amorphous InGaZnO4, O atom (bonded to 3 In and 1 Zn at 2.11 to 2.35 Å), defect-free, quenched sample 1 / r2SCAN (remark: such values missed their lab check; a learned potential made the glass) / ¹⁷O QCC (C_Q) -1.79 MHz / EFG asymmetry parameter η 0.68